- tribarium silicate (I4/mcm), element: O, temperature: 1200, vacancies: 2: PET-MAD, by classical dynamics (remark: an upper limit) log10 of O's tracer diffusion coefficient (or its upper limit) at 1200 K with 2% of its sites empty, in dynamics under a universal potential -8.07 cm²/s, log10 of O's ionic conductivity (or its upper limit) at 1200 K with 2% of its sites empty, in dynamics under a universal potential -2.79 S/cm